Calculated properties

Formula  System  Theory  Remark  Isotropic hyperfine interaction with the indium-115 nucleus [MHz]  Principal value of A(¹¹⁵In) with the smallest magnitude [MHz]  Principal ¹¹⁵In hyperfine coupling constant of intermediate magnitude [MHz]  ¹¹⁵In hyperfine interaction along the principal axis of strongest coupling [MHz]
amorphous InGaZnO4  In atom (neighbours O at 2.08, 2.10, 2.11, 2.17, 2.24 and 2.31 Å; nearest metal Ga at 3.09 Å; 4.02 Å from the defect) at an O vacancy (charge +1; the missing O was bonded to 2 In and 1 Ga; nearest metals In at 2.1 Å, In at 2.2 Å, Ga at 3.0 Å, In at 3.2 Å and Ga at 3.5 Å)  HSE06 on r2SCAN geometries  not checked against measurements; a learned potential made the glass; it may ionize in a larger cell; this method's Ga and In couplings were 30 to 70% too small in two measured radicals; the isotropic part lacks core polarization; this form is never the stable one in HSE06  95.0  93.0  93.0  100